Simulation summary

Q: What does HSE06 give for the Nᵢ defect in α-GeSe?
A: The nearest-neighbour N–Ge distance, charge state +1 is 1.87 angstrom, the nearest-neighbour N–Se distance, charge state -1 is 1.87 angstrom and the nearest-neighbour N–Ge distance, charge state -3 is 1.86 angstrom.

Task: estimate the r2SCAN+rVV10 result for the N_Se defect in cristobalite-like GeSe₂ (#122).
Answer: nearest-neighbour N–Ge distance, charge state 0 1.85 angstrom and magnitude of the N displacement from its lattice site for defect charge 0 0.65 angstrom